When orthorhombic NbMoCu3Al3 (Pmm2) (+2.4% [001] uniaxial strain) is calculated with HSE06, the DOS near EF (about ±0.2 eV) is 0.359 states/eV per atom.
When triclinic Cr4Al11 (P-1) (P = 12 GPa) is calculated with r2SCAN (remark: doubtful: the cells may differ in a second way, such as a distortion that only some of them made, so their differences needn't come from the stated change), the magnetization M is 0.07 μB per atom.
We ran SCAN on tetragonal TiPt2Al (P4/mmm) ((001) in-plane biaxial strain of -2%) and found that its atomic volume is 14.1 Å3/atom.
Experimentally, Kr (solid, Fm-3m) has a band gap of 11.7 eV. We ran rVV10 on cubic krypton (Fm-3m) and found that its calculated energy gap is 6.77 eV.
When cubic Cs2RbIrO6 (Fm-3m) is calculated with LDA, the softest optical mode frequency at q = 0 (negative if unstable) is -36.29 cm⁻¹.
When orthorhombic ZrNbCN (Pmma) ((001) in-plane biaxial strain of +0.5%) is calculated with r2SCAN, the atomic volume is 11.8 Å3/atom.
When Cu2MgSiSSe3 (Cm) (on the lattice of Cu2MnSiSSe3) is calculated with LC-ωPBE, the calculated energy gap is 7.03 eV.
When orthorhombic Lu2Al3P3S3 (Pmm2) is calculated with r2SCAN, the density ρ is 3.762 g/cm³, the average nearest-neighbor distance ⟨dNN⟩ is 2.366 angstrom, the unit cell dimension a is 3.991 angstrom, the b is 12.50 angstrom, the c is 5.485 angstrom and the mean distance d_avg of the 4 nearest atoms from the Lu site is 2.569 angstrom.
We ran PBEsol on tetragonal PdSi2 (I4/mmm) and found that its formation energy per atom is -0.07 eV per atom.
We ran r2SCAN on rhombohedral Ba2SnI6 (R-3m) (remark: doubtful: it includes the strain energy of another functional's geometry) and found that its formation energy per atom is -1.66 eV per atom.
When LiLa2AgO2Se2 (P-4m2) is calculated with r2SCAN, the formation energy per atom is -2.49 eV per atom.
We ran WC on orthorhombic Zn4SSe2Te (Pmm2) and found that its softest optical mode frequency at q = 0 (negative if unstable) is 44.67 cm⁻¹.
When Zn2CrAl3O8 (R-3m) is calculated with M06-SX, the highest spin moment of any atom is 2.986 Bohr magnetons.
We ran PBEsol on BaLuCuS2Se (Cmcm) and found that its atomic volume is 22.8 Å3/atom.
We ran HSE06 on β-germanium(IV) nitride (P63/m) and found that its atomic volume is 12.3 Å3/atom.
We ran PBEsol on orthorhombic Zr2In (Cmcm) (at the lattice parameters of Ti2In) and found that its average nearest-neighbor distance ⟨dNN⟩ is 2.842 angstrom and its mean distance d_avg of the 12 nearest atoms from the Zr site is 2.950 angstrom.
When tetragonal Cu2HgSnTe4 (I-4) is calculated with r2SCAN, the R(589 nm) is 36.73 %, the 589 nm refractive index is 3.414, the k (589 nm) is 1.450, the 193 nm refractive index is 1.520 and the k (193 nm) is 2.118.
We ran HSE06 on Na3TaF8 (C2/c) (at 4 GPa) and found that its calculated energy gap is 6.75 eV.
We ran r2SCAN on PtPdSi (Amm2) (+1.5% uniaxial strain along [100]) and found that its unit cell dimension a is 3.613 angstrom, its b is 11.15 angstrom, its c is 6.423 angstrom, its density ρ is 12.69 g/cm³, its average nearest-neighbor distance ⟨dNN⟩ is 2.435 angstrom and its smallest first-neighbour distance of platinum is 2.383 angstrom.
We ran LDA on Sr3NbFe2S9 (P-3m1) and found that its DOS near EF (about ±0.4 eV) is 0.677 states/eV per atom, its near-EF spin polarization is -38.74 % and its highest spin moment of any atom is 2.619 Bohr magnetons.
When monoclinic Sr2SnS3 (C2/c) is calculated with PBEsol, the orientationally averaged effective hole mass (harmonic average) is 0.910 mₑ and the ΔE relative to the Immm configuration is 0.216 meV atom⁻¹.
When tetragonal RhCuAl3 (I4mm) is calculated with PBEsol, the DOS near EF (about ±0.2 eV) is 0.387 states/eV per atom.
We ran HSE06 on tetragonal LuVNO (P4/mmm) ((001) in-plane biaxial strain of +4.5%) and found that its unit cell dimension a is 3.400 angstrom, its c is 4.422 angstrom, its density ρ is 8.312 g/cm³, its average nearest-neighbor distance ⟨dNN⟩ is 2.211 angstrom, its smallest first-neighbour distance of oxygen is 2.211 angstrom and its longest O bond length in the first coordination shell is 2.404 angstrom.
When rhombohedral Ti2CuAl2 (R3m) (+2% [0001] uniaxial strain) is calculated with r2SCAN, the DOS near EF (about ±0.2 eV) is 0.729 states/eV per atom, the E_strain is 4.609 meV atom⁻¹ and the uniaxial tensile stress (negative in compression) is 4.455 GPa.